Computed values

DFT-r2SCAN run on H at the coincidence interface of Cu(111) with Ti(0001), one solute atom per 0.66 nm², matched at 4:3 surface cells, rotated by 30°, Ti strained by -0.6% and -0.6% (remark: not checked against measurements; an idealized interface, with no sites tried inside the Ti; the conductor would break within itself first) finished: free-surface segregation energy from an interstitial site in bulk Cu (negative if bound) (solute on the Ti fracture surface) = -1.61 eV